r2SCAN predicts that In3Ga4BSb8 in P3m1 has an a-axis lattice constant of 4.361 Å, a lattice parameter c of 29.02 Å, a D_calc of 5.587 g/cm³, an average nearest-neighbour interatomic distance of 2.639 Å, a min. Sb–1NN distance of 2.321 Å and a largest Sb–ligand distance in the first coordination shell of 2.829 Å.